DFT results

Task: estimate the PBE result for the (10-11) surface of GeSb2Se4 [R-3m, #166] (3.5 Å film).
Answer: surface energy 0.23 J/m²

Q: What does r²SCAN give for the (100) surface of Sr2ZrSnO6 [P4/mbm, #127] (8.7 Å film)?
A: The surface energy is 1.31 J/m².

Task: estimate the PBE result for the (110) surface of AlB2P3 [Cmc21, #36] (10.3 Å film).
Answer: surface energy 1.10 J/m²

Q: What does SCAN give for the (0001) surface of tellurium [P3121, #152] (8.0 Å film)?
A: The surface energy is 0.63 J/m².

Q: What does PBE give for the (11-20) surface of GaAlN2 [R3m] (7.9 Å film)?
A: The surface energy is 1.96 J/m².

Task: estimate the vdW-DF-cx result for the (111) surface of lithium oxide [Fm-3m, #225] (13.4 Å film).
Answer: surface energy 0.76 J/m²

Q: What does MACE-MPA-0 (machine-learned potential) give for the (010) surface of SiGe2N4 [P21/m, #11] (6.0 Å film)?
A: The surface energy is 1.92 J/m².

Task: estimate the LDA result for the (110) surface of zincblende aluminum antimonide (15.4 Å film).
Answer: surface energy 0.73 J/m²

Q: What does r²SCAN give for the (001) surface of hafnium titanate [C2/m, #12] (7.2 Å film) (remark: doubtful: it includes the strain energy of another functional's geometry)?
A: The surface energy is 1.61 J/m².

Task: estimate the LDA result for the (100) surface of TiMoC [I-4m2] (6.3 Å film) (remark: doubtful: it includes the strain energy of another functional's geometry).
Answer: surface energy 2.58 J/m²

Task: estimate the PBEsol result for the (11-20) surface of HfSiC2 [P3m1, #156] (8.3 Å film).
Answer: surface energy 1.65 J/m²

Q: What does PW91 give for the (100) surface of TiPdSi2 [Pmn21, #31] (7.8 Å film)?
A: The surface energy is 1.15 J/m².

Experiment gives Cu (Fm-3m) a mean surface energy of 1.67 J/m².
Task: estimate the r²SCAN result for the (0001) surface of hcp Cu [P63/mmc] (8.2 Å film).
Answer: surface energy 1.56 J/m²

Task: estimate the LDA result for the (001) surface of B20 PtAl [P213, #198] (4.9 Å film) (remark: doubtful: it includes the strain energy of another functional's geometry).
Answer: surface energy 1.73 J/m²

Task: estimate the r²SCAN result for the (110) surface of Li2AuGa [F-43m, #216] (8.7 Å film) (remark: doubtful: it includes the strain energy of another functional's geometry).
Answer: surface energy 0.86 J/m²

Q: What does LDA give for the (100) surface of ZrGa3 [I4/mmm] (5.8 Å film) (remark: doubtful: it includes the strain energy of another functional's geometry)?
A: The surface energy is 1.79 J/m².